Crystal; System; Functional; Remark; Result
ZrO2:Ca (Pca2₁, 3.12% cation-site substitution, 1.56% of O sites vacant for charge balance); Zr31CaO63 SQS (one configuration), (001) film, in-plane strain -3% biaxial, single domain, long axis labelled 1, polarization axis labelled 3 with its sense taken from the fluorite parent; DFT (PBEsol); not checked against measurements; "e31 -0.13 C m⁻²; e32 -2.12 C m⁻²; e15 0.07 C m⁻²; e24 0.91 C m⁻²"
polar orthorhombic (Pca21) ZrO2 with Yb on 12.5% of the cation sites and compensating vacancies on 3.12% of the O sites; stress-free, one quasi-random Zr28Yb4O62 cell, single domain, axis 1 the long one and 3 along the polarization as counted from fluorite; r2SCAN meta-GGA; not checked against measurements; "e31 -0.06 C m⁻²; e32 -1.31 C m⁻²; e15 -0.04 C m⁻²; e24 1.00 C m⁻²"
wurtzite GaN containing 25 at.% antimony relative to total cations; σ = 0, monodomain, single SQS configuration, Ga36Sb12N48; HSE06 hybrid DFT; not checked against measurements; "e31 0.27 C m⁻²; e15 -0.41 C m⁻²; piezoelectric stress constant e31,f of a clamped thin film 0.35 C m⁻²"
Hf0.5Zr0.5O2:Ca (Pca2₁, 3.12% cation-site substitution, 1.56% of O sites vacant for charge balance); Zr16Hf15CaO63 SQS (one configuration), (001) film, in-plane strain -2% biaxial, single domain, long axis labelled 1, polarization axis labelled 3 with its sense taken from the fluorite parent; r2SCAN meta-GGA; not checked against measurements; "e31 -0.64 C m⁻²; e32 -1.66 C m⁻²; e15 -0.02 C m⁻²; e24 0.77 C m⁻²"
wurtzite Al0.67Sc0.33N containing 8.33 at.% boron relative to total cations; (0001) film, +3% biaxial strain, one Al28Sc16B4N48 SQS, single-domain; DFT-LDA; not checked against measurements; "e31 -0.85 C m⁻²; e15 -0.10 C m⁻²; piezoelectric stress constant e31,f of a clamped thin film -5.82 C m⁻²"
polar orthorhombic (Pca21) Hf0.5Zr0.5O2 with Sr on 3.12% of the cation sites and compensating vacancies on 1.56% of the O sites; (111) film at +3% biaxial strain, one quasi-random Zr16Hf15SrO63 cell, single domain, axis 1 the long one and 3 along the polarization as counted from fluorite; DFT-LDA; not checked against measurements; "e31 -1.55 C m⁻²; e32 -1.78 C m⁻²; e15 -0.22 C m⁻²; e24 0.94 C m⁻²"
calcium- and tantalum-codoped wurtzite GaN, with 25% and 12.5% of cation sites occupied, respectively; σ = 0, monodomain, single SQS configuration, Ga30Ca12Ta6N48; r2SCAN meta-GGA; not checked against measurements; "e31 -0.63 C m⁻²; e15 -0.36 C m⁻²; piezoelectric stress constant e31,f of a clamped thin film -0.67 C m⁻²"
polar orthorhombic (Pca21) HfO2 with La on 12.5% of the cation sites and compensating vacancies on 3.12% of the O sites, with the dopants clustered on neighbouring sites; stress-free, Hf28La4O62 cell, single domain, axis 1 the long one and 3 along the polarization as counted from fluorite; HSE06 hybrid DFT; "not checked against measurements; the polar phase is strongly distorted"; "e31 -0.65 C m⁻²; e32 -0.94 C m⁻²; e15 0.30 C m⁻²; e24 1.11 C m⁻²"
wurtzite GaN with B on 8.33% of the cation sites; (0001) film at -3% biaxial strain, one quasi-random Ga44B4N48 cell, single domain; r2SCAN+rVV10; not checked against measurements; "e31 -0.71 C m⁻²; e15 -0.46 C m⁻²; piezoelectric stress constant e31,f of a clamped thin film -0.72 C m⁻²"
lithium- and tantalum-codoped wurtzite AlN, with 16.7% and 16.7% of cation sites occupied, respectively; σ = 0, monodomain, single SQS configuration, Al32Li8Ta8N48; HSE06 hybrid DFT; not checked against measurements; "e31 -0.50 C m⁻²; e15 -0.09 C m⁻²; piezoelectric stress constant e31,f of a clamped thin film -2.92 C m⁻²"
polar orthorhombic (Pca21) Hf0.5Zr0.5O2 with Yb on 12.5% of the cation sites and compensating vacancies on 3.12% of the O sites; stress-free, one quasi-random Hf14Zr14Yb4O62 cell, single domain, axis 1 the long one and 3 along the polarization as counted from fluorite; DFT (PBEsol); not checked against measurements; "e31 0.27 C m⁻²; e32 -1.00 C m⁻²; e15 0.25 C m⁻²; e24 0.79 C m⁻²"
calcium- and silicon-codoped wurtzite AlN, with 25% and 25% of cation sites occupied, respectively; σ = 0, monodomain, single SQS configuration, Al24Ca12Si12N48; r2SCAN+rVV10; not checked against measurements; "e31 -0.52 C m⁻²; e15 -0.22 C m⁻²; piezoelectric stress constant e31,f of a clamped thin film -0.92 C m⁻²"
wurtzite AlN with Sc on 41.7% of the cation sites; (0001) film at 0% biaxial strain, one quasi-random Al28Sc20N48 cell, single domain; r2SCAN meta-GGA; not checked against measurements; "e31 -0.74 C m⁻²; e15 -0.20 C m⁻²; piezoelectric stress constant e31,f of a clamped thin film -2.83 C m⁻²"
polar orthorhombic (Pca21) Hf0.5Zr0.5O2 with Er on 12.5% of the cation sites and compensating vacancies on 3.12% of the O sites; stress-free, one quasi-random Hf14Zr14Er4O62 cell, single domain, axis 1 the long one and 3 along the polarization as counted from fluorite; r2SCAN meta-GGA; not checked against measurements; "e31 -0.21 C m⁻²; e32 -1.08 C m⁻²; e15 0.16 C m⁻²; e24 0.71 C m⁻²"
Hf0.5Zr0.5O2:Cd (Pca2₁, 9.38% cation-site substitution, 4.69% of O sites vacant for charge balance); zero stress, single Zr15Hf14Cd3O61 SQS, single domain, axis 1 ∥ long axis, axis 3 ∥ P (fluorite reference); r2SCAN+rVV10; "not checked against measurements; the polar phase is strongly distorted; a more distorted form of the stress-free polar phase is lower"; "e31 0.25 C m⁻²; e32 -0.62 C m⁻²; e15 0.47 C m⁻²; e24 1.31 C m⁻²"
Gd–Ge co-doped polar o-phase ZrO2 (Pca2_1) with Gd on 6.25% and Ge on 3.12% of cation sites, compensated by vacancies on 1.56% of O sites; zero stress, single Zr29Gd2GeO63 SQS, single domain, axis 1 ∥ long axis, axis 3 ∥ P (fluorite reference); DFT (PBEsol); not checked against measurements; "e31 -0.82 C m⁻²; e32 -1.50 C m⁻²; e15 0.06 C m⁻²; e24 0.83 C m⁻²"